Task: estimate the SevenNet-0 (machine-learned potential) result for monoclinic CuSn₄AuBi₄ (C2, no. 5) (under biaxial strain of +1.6% in the (001) plane).
Answer: energy relative to the unstrained cell 2.135 meV/atom and mean in-plane stress, positive in tension 0.749 GPa

Task: estimate the PET-OMat-S (machine-learned potential) result for a free-standing 2D crystal of Sb₂SeTe₂ (under an in-plane biaxial strain of +0.75%).
Answer: energy relative to the unstrained cell 0.766 meV/atom and mean in-plane stress, positive in tension 0.509 N/m

Q: What does CHGNet 0.3.0 (machine-learned potential) give for rhombohedral Al₂AsSb (R3m, no. 160) (under biaxial strain of +1% in the (112̄0) plane)?
A: The energy relative to the unstrained cell is 0.648 meV/atom and the mean in-plane stress, positive in tension is 0.357 GPa.

Task: estimate the GGA-PBE result for LiInO2 (I41/amd) (+2.4% biaxial strain in the (001) plane).
Answer: energy relative to the unstrained cell 6.833 meV/atom and mean in-plane stress, positive in tension 4.006 GPa

Task: estimate the GFN1-xTB (tight binding) result for willemite-II Si₃N₄ (+3% strain along the [001] axis, no transverse cell relaxation).
Answer: energy relative to the unstrained cell 8.972 meV/atom and uniaxial stress, positive in tension 9.091 GPa

Q: What does GGA-PBE give for rutile TiO₂ (P4₂/mnm, no. 136) (under biaxial strain of +1.5% in the (001) plane)?
A: The energy relative to the unstrained cell is 4.207 meV/atom and the mean in-plane stress, positive in tension is 4.713 GPa.

Task: estimate the PBE+D3(BJ) result for monoclinic VOF₃ (P2₁/c, no. 14) (under biaxial strain of +0.75% in the (010) plane).
Answer: energy relative to the unstrained cell -0.141 meV/atom and mean in-plane stress, positive in tension 0.288 GPa

Task: estimate the GGA-PBEsol result for antifluorite Li2Se (Fm-3m) (+1.5% biaxial strain in the (110) plane).
Answer: energy relative to the unstrained cell 1.879 meV/atom and mean in-plane stress, positive in tension 1.147 GPa

Q: What does Tersoff (force field) give for monoclinic Ge₂Si₃ (Cm, no. 8) (under biaxial strain of -3% in the (010) plane)?
A: The energy relative to the unstrained cell is 23.95 meV/atom and the mean in-plane stress, positive in tension is -6.303 GPa.

Task: estimate the MACE-MPA-0 (machine-learned potential) result for inverse Heusler Mn₂CoAl (under biaxial strain of +1.6% in the (001) plane).
Answer: energy relative to the unstrained cell 3.162 meV/atom and mean in-plane stress, positive in tension 2.704 GPa

Q: What does PET-OMat-S (machine-learned potential) give for tetragonal MnFeCo₂Pt₂Ni₂ (P4/mmm, no. 123) (under biaxial strain of +2.4% in the (001) plane)?
A: The energy relative to the unstrained cell is 5.770 meV/atom and the mean in-plane stress, positive in tension is 2.982 GPa.

Q: What does GGA-PBEsol give for BaPbZr2O6 (Pmm2) (+3% biaxial strain in the (100) plane, other dimensions held)?
A: The energy relative to the unstrained cell is 22.91 meV/atom and the mean in-plane stress, positive in tension is 7.694 GPa.

Q: What does SevenNet-l3i5 (machine-learned potential) give for rhombohedral AlIn₃O₆ (R3, no. 146) (under biaxial strain of -0.8% in the (112̄0) plane)?
A: The energy relative to the unstrained cell is 1.254 meV/atom and the mean in-plane stress, positive in tension is -2.124 GPa.

Q: What does PET-OMat-S (machine-learned potential) give for monoclinic TaNbO₅ (P2₁/m, no. 11) (-3.6% strain along the [010] axis, no transverse cell relaxation)?
A: The energy relative to the unstrained cell is 19.61 meV/atom and the uniaxial stress, positive in tension is -12.41 GPa.

Q: What does GGA-PBEsol give for orthorhombic In₃GaPSb₃ (Pmm2, no. 25) (under biaxial strain of +1.5% in the (001) plane)?
A: The energy relative to the unstrained cell is 2.927 meV/atom and the mean in-plane stress, positive in tension is 0.989 GPa.

Task: estimate the GGA-PBEsol result for orthorhombic LiIrAu (Imma, no. 74) (uniaxially strained by -1.2% along [100]) (remark: doubtful).
Answer: energy relative to the unstrained cell 2.083 meV/atom

Task: estimate the SevenNet-l3i5 (machine-learned potential) result for monoclinic Ti₃NbO₈ (P2/m, no. 10) (under biaxial strain of +1.5% in the (100) plane).
Answer: energy relative to the unstrained cell 3.893 meV/atom and mean in-plane stress, positive in tension 3.747 GPa

Task: estimate the WC result for cubic Cs₂YAgF₆ (Fm3̄m, no. 225) (under biaxial strain of +4.5% in the (110) plane).
Answer: energy relative to the unstrained cell 12.25 meV/atom and mean in-plane stress, positive in tension 2.138 GPa

Task: estimate the GGA-PBEsol result for a sheet of BN (+2% biaxial strain in its plane).
Answer: energy relative to the unstrained cell 22.87 meV/atom and mean in-plane stress, positive in tension 6.544 N/m

Q: What does r²SCAN give for orthorhombic SnWO₅ (Pmn2₁, no. 31) (under biaxial strain of -3% in the (010) plane) (remark: doubtful)?
A: The energy relative to the unstrained cell is 36.93 meV/atom.

Task: estimate the Tersoff (force field) result for wurtzite GaAs (uniaxially strained by +1.2% along [112̄0]).
Answer: energy relative to the unstrained cell 0.980 meV/atom and uniaxial stress, positive in tension 1.155 GPa

Task: estimate the MACE-MPA-0 (machine-learned potential) result for monoclinic Hf₄AuAgAl₆ (C2/m, no. 12) (under biaxial strain of +2% in the (001) plane).
Answer: energy relative to the unstrained cell 11.55 meV/atom and mean in-plane stress, positive in tension 5.038 GPa

Q: What does rigid-ion Morse (force field) give for orthorhombic MgZn₂O₃ (Imm2, no. 44) (under biaxial strain of +0.8% in the (001) plane)?
A: The energy relative to the unstrained cell is 0.338 meV/atom and the mean in-plane stress, positive in tension is 0.546 GPa.

Q: What does PET-OMat-S (machine-learned potential) give for tetragonal Ti₂Pt₂GeSi (P4̄m2, no. 115) (under biaxial strain of +0.75% in the (001) plane)?
A: The energy relative to the unstrained cell is 1.151 meV/atom and the mean in-plane stress, positive in tension is 1.413 GPa.